DFT results

According to DFT (PBEsol), IrAg₇ (space group #225) has a ΔEf of 0.17 eV atom⁻¹. At the rev-vdW-DF2 level, WPt₃Se₈ (space group #12) shows a calculated band gap of 0.00 eV. At the SCAN level, Sc₃GaAl₂N₆ (space group #8) (+0.8% uniaxial strain along [001]) shows a me* of 0.80 m0. According to SCAN+rVV10, Hf3Mn2Pd (space group P4/mmm) (-2% biaxial strain in the (110) plane) has a DOS within ~0.2 eV of EF of 0.278 states/eV per atom.